Calculated properties

With DFT-r2SCAN, we obtain for AlGa2Au6 (space group P-62m) a 450 nm reflectance of 78 %, a 550 nm reflectance of 80 %, a 633 nm reflectance of 79 % and a 650 nm reflectance of 78 %.
Calculations on Ga2AgSr2 (space group Amm2) with DFT-r2SCAN yield a 450 nm reflectance of 44 %, a 550 nm reflectance of 44 %, a 633 nm reflectance of 58 % and a 650 nm reflectance of 59 %.
With DFT-r2SCAN, we obtain for Mn3V2Si (space group Cmmm) a 450 nm reflectance of 51 %, a 550 nm reflectance of 49 %, a 633 nm reflectance of 51 % and a 650 nm reflectance of 51 %.
With DFT-r2SCAN, we obtain for Hf3TaRu2 (space group P4/mmm) a 450 nm reflectance of 46 %, a 550 nm reflectance of 54 %, a 633 nm reflectance of 58 % and a 650 nm reflectance of 58 %.
With DFT-r2SCAN, we obtain for LiYb3Cd2 (space group P-3m1) a 450 nm reflectance of 48 %, a 550 nm reflectance of 51 %, a 633 nm reflectance of 64 % and a 650 nm reflectance of 65 %.
Calculations on Al2Ga2YLa (space group P-3m1) with DFT-r2SCAN yield a 450 nm reflectance of 49 %, a 550 nm reflectance of 46 %, a 633 nm reflectance of 39 % and a 650 nm reflectance of 40 %.
Calculations on Y6Sb3TeSe2 (space group C2/m) with r2SCAN+rVV10 yield a 450 nm reflectance of 33 %, a 550 nm reflectance of 29 %, a 633 nm reflectance of 24 % and a 650 nm reflectance of 23 %.
Calculations on GaRu2Sc (space group P4/mmm) with DFT-r2SCAN yield a 450 nm reflectance of 42 %, a 550 nm reflectance of 32 %, a 633 nm reflectance of 42 % and a 650 nm reflectance of 46 %.